Computed values

crystal, symmetry, method, negative of the RPA formation enthalpy per unit volume [kJ/cm³]
TiRh4Al3, P4/mmm, derived from r2SCAN and from the RPA on formation and cohesion (on r2SCAN's orbitals), 12.26